1. HfO2 (Pca2_1), pair made of N at the O position and C at the O position, minimum-energy configuration at every charge state: DD-r2SCAN (remark: the supercell may bias an open shell's anisotropy; not checked against measurements) dE_f/dε for biaxial strain in the (001) plane, tension positive, q = 0 -339 meV/%, strain derivative of the defect formation energy under uniaxial tension along [100], charge state 0 -135 meV/%